When a C atom (in a molecule with no bond to the surface; bonded to 3 H and C) of intact adsorbed EtSH on SiO₂ (amorphous, 4.1 surface OH per nm²) (adsorbed at a surface density of 0.69 × 10¹⁴ per cm²) is calculated with HSE06 ΔSCF on r2SCAN+rVV10 geometries (remark: its lab check passed, but had no case like this; one small patch, and a learned potential made the glass; the surface is metastable, as it has a lower form), the C 1s core-electron binding energy (CEBE) from the adsorbate-free substrate's vacuum level on a scale anchored to one measured line is 290.09 eV. We ran r2SCAN ΔSCF on r2SCAN+rVV10 geometries on a C atom (in CO; bonded to O, and to Ru of the surface) of reacted COS (split into CO (on Ru) and S (on Ru)) on pristine Ru(0001) (adsorbed at a surface density of 0.99 × 10¹⁴ per cm²) (remark: its lab check passed, but had no case like this; other products may be lower) and found that its C 1s core-level binding energy (CLBE, Fermi-level reference, aligned to one measured peak) is 285.59 eV. We ran r2SCAN ΔSCF on r2SCAN+rVV10 geometries on a C atom (in CH3; bonded to 3 H, and to Hf of the surface) of reacted InMe3 (split into C2H6In (on F) and CH3 (on Hf)) on fluorinated monoclinic HfO2(-111), with 18.3 F per nm² (coverage 0.76 per nm²) (remark: its lab check passed, but had no case like this; the surface is metastable, as it has a lower form; other products may be lower) and found that its C 1s core-electron binding energy (CEBE) from the adsorbate-free substrate's vacuum level on a scale anchored to one measured line is 290.11 eV. We ran r2SCAN ΔSCF on r2SCAN+rVV10 geometries on a C atom (bonded to 3 H and C; one of 2 alike) of intact adsorbed acetylacetone (enol) on a-Al₂O₃ (7.2 F/nm²) (adsorbed at a surface density of 0.90 × 10¹⁴ per cm²) (remark: its lab check passed, but had no case like this; one small patch, and a learned potential made the glass; the surface is metastable, as it has a lower form) and found that its C 1s core-electron binding energy (CEBE) from the adsorbate-free substrate's vacuum level on a scale anchored to one measured line is 291.59 eV. We ran HSE06 ΔSCF on r2SCAN+rVV10 geometries on a C atom (in C10H14IrO4; bonded to 3 H and C; one of 4 alike) of the adsorbed product of the step Si-H* + Ir(acac)3 → Si-Ir(acac)2* + Hacac on H-terminated Si(100)-(2×1) (one H per dimer atom) (adsorbed at a surface density of 0.85 × 10¹⁴ per cm²) (remark: its lab check passed, but had no case like this; the product may have lower forms) and found that its C 1s core-electron binding energy (CEBE) from the adsorbate-free substrate's vacuum level on a scale anchored to one measured line is 290.14 eV.